DFT results

Crystal	Space group	Theory	Result	observed
monoclinic lithium nickel dioxide (LiNiO2)	C2/m	r²SCAN+U	mass per unit volume 4.84 g/cm³; ΔE vs. competing phases 6 meV atom⁻¹	LiNiO2 (layered, R-3m): density = 4.7 g/cm³
orthorhombic sodium aluminum iodide (NaAlI4)	Pnma	r²SCAN+rVV10	mass per unit volume 3.90 g/cm³; ΔE vs. competing phases -29 meV atom⁻¹; E_coh 2.79 eV per atom	-
orthorhombic Ir3AuSn4	Pmn2_1	r2SCAN	mass per unit volume 12.87 g/cm³; ΔE vs. competing phases 0 meV atom⁻¹; E_coh 4.97 eV per atom; DOS at E_F 0.44 per eV per atom	-
rhombohedral Zr5Cd4SnB8	R3m	PBEsol	mass per unit volume 7.36 g/cm³; ΔE vs. competing phases 35 meV atom⁻¹; DOS at E_F 0.21 per eV per atom	-
orthorhombic NiPd2B	Pnma	r2SCAN	mass per unit volume 10.10 g/cm³; E_coh 4.92 eV per atom; DOS at E_F 0.438 per eV per atom	-
alpha-germanium(II) sulfide	-	r²SCAN+rVV10	mass per unit volume 4.12 g/cm³; ΔE vs. competing phases 20 meV atom⁻¹; E_coh 3.85 eV per atom	density = 4.24 g/cm³ (orthorhombic, single crystal, calculated from X-ray cell), cohesive energy = 715 kJ/mol (heats of formation)
tetragonal niobia (Nb2O5)	P4_12_12	r2SCAN	mass per unit volume 4.51 g/cm³; ΔE vs. competing phases 6 meV atom⁻¹; E_coh 6.75 eV per atom	Nb2O5 (phase not stated): density = 4.55 g/cm³, cohesive energy = 6.85 eV per atom (atomization enthalpy at 298 K, from measured heats, thermochemical cycle)
Sr2NiWO6	I4/m	r2SCAN	mass per unit volume 6.99 g/cm³; ΔE vs. competing phases -35 meV atom⁻¹	Sr2NiWO6 (tetragonal double perovskite, I4/m): density = 6.97 g/cm³ (powder, nanostructure, 292 K, X-ray density, nanocrystalline, 49 nm crystallites, XRD Rietveld refinement)
tetragonal K2ZnO2	I4/mmm	revTPSS	mass per unit volume 2.84 g/cm³	K2ZnO2 (Ibam): density = 3.45 g/cm³ (single crystal, X-ray density)
cubic Nb3Ir	Pm-3n	r2SCAN	mass per unit volume 11.46 g/cm³; ΔE vs. competing phases -115 meV atom⁻¹; E_coh 7.09 eV per atom; DOS at E_F 0.54 per eV per atom	density = 11.52 g/cm³
Zn3SbTe2	Cc	r²SCAN+rVV10	mass per unit volume 5.71 g/cm³; ΔE vs. competing phases 98 meV atom⁻¹; E_coh 2.42 eV per atom; DOS at E_F 0.37 per eV per atom	-
MAB phase Mn2AlB2	Cmmm	r2SCAN	mass per unit volume 5.49 g/cm³; ΔE vs. competing phases -12 meV atom⁻¹; E_coh 4.88 eV per atom; DOS at E_F 0.36 per eV per atom	-
orthorhombic yttrium metaborate (YB3O6)	Pbcn	r2SCAN	mass per unit volume 3.71 g/cm³; ΔE vs. competing phases -1 meV atom⁻¹; E_coh 6.94 eV per atom	-
hexagonal TlAl3Mo3O11	P6_3mc	r2SCAN	mass per unit volume 6.53 g/cm³; ΔE vs. competing phases 19 meV atom⁻¹; E_coh 5.88 eV per atom	-
trigonal Nb2PtSe6	P-3m1	r2SCAN	mass per unit volume 6.63 g/cm³; ΔE vs. competing phases 23 meV atom⁻¹; E_coh 4.54 eV per atom; DOS at E_F 0.29 per eV per atom	-
CaNi2Si2	I4/mmm	r2SCAN	mass per unit volume 4.69 g/cm³; ΔE vs. competing phases -44 meV atom⁻¹; E_coh 4.80 eV per atom; DOS at E_F 0.54 per eV per atom	-
orthorhombic K3GaCrN4	Pnna	r2SCAN	mass per unit volume 3.17 g/cm³; ΔE vs. competing phases 74 meV atom⁻¹; E_coh 3.51 eV per atom	-
orthorhombic Ni3SnGe2	Immm	r2SCAN	mass per unit volume 8.25 g/cm³; ΔE vs. competing phases 14 meV atom⁻¹; E_coh 4.39 eV per atom; DOS at E_F 0.32 per eV per atom	-
tetragonal Li2CdSiSe4	I-42m	r2SCAN	mass per unit volume 4.09 g/cm³; E_coh 3.34 eV per atom	-
tetragonal Ca8AuB5N10	P4/mmm	r2SCAN	mass per unit volume 3.27 g/cm³; ΔE vs. competing phases 125 meV atom⁻¹; E_coh 5.32 eV per atom	-
rhombohedral Ba3GeO	R-3	r2SCAN	mass per unit volume 4.91 g/cm³; ΔE vs. competing phases 225 meV atom⁻¹; E_coh 3.86 eV per atom; DOS at E_F 0.47 per eV per atom	-
rhombohedral Ir7As5Te3Se8	R3	r²SCAN+rVV10	mass per unit volume 10.21 g/cm³; ΔE vs. competing phases 19 meV atom⁻¹; E_coh 4.74 eV per atom	-
AgGaCl4	P-42c	r²SCAN+rVV10	mass per unit volume 3.21 g/cm³; ΔE vs. competing phases 25 meV atom⁻¹; E_coh 3.06 eV per atom	-
ternary skutterudite Ge3Ir2S3	R-3	r2SCAN	mass per unit volume 8.01 g/cm³; ΔE vs. competing phases -105 meV atom⁻¹; E_coh 4.92 eV per atom	IrGe1.5S1.5 (alloy, skutterudite-type): density = 8.12 g/cm³ (298 K, X-ray diffraction)
orthorhombic BiInWO6	Pca2_1	r²SCAN+rVV10	mass per unit volume 8.68 g/cm³; ΔE vs. competing phases 37 meV atom⁻¹; E_coh 5.38 eV per atom	-
cubic In2V2O7	Fd-3m	r2SCAN	mass per unit volume 6.19 g/cm³; ΔE vs. competing phases 87 meV atom⁻¹; E_coh 5.29 eV per atom	-
orthorhombic copper manganite (CuMn2O4)	Imma	r²SCAN+U	mass per unit volume 5.37 g/cm³; ΔE vs. competing phases 29 meV atom⁻¹; DOS at E_F 0.09 per eV per atom	CuMn2O4 (Fd-3m): density = 5270 kg/m³
rhombohedral SrSn2P2	R-3m	r²SCAN+rVV10	mass per unit volume 4.98 g/cm³; ΔE vs. competing phases -26 meV atom⁻¹; E_coh 3.80 eV per atom; DOS at E_F 0.03 per eV per atom	-
cubic Ba2CeRuO6	Fm-3m	r2SCAN	mass per unit volume 6.77 g/cm³; ΔE vs. competing phases -9 meV atom⁻¹; E_coh 5.89 eV per atom	-
tetragonal NiRh	I4_1/amd	r2SCAN	mass per unit volume 10.81 g/cm³; ΔE vs. competing phases 29 meV atom⁻¹; E_coh 5.02 eV per atom; DOS at E_F 1.46 per eV per atom	-
orthorhombic LaAgPd5ThS8	Pmm2	PBEsol	mass per unit volume 6.95 g/cm³; DOS at E_F 0.35 per eV per atom	-
trigonal Sc6Ta3C8Br	P-3m1	r2SCAN	mass per unit volume 7.08 g/cm³; ΔE vs. competing phases 37 meV atom⁻¹; E_coh 7.00 eV per atom; DOS at E_F 0.09 per eV per atom	-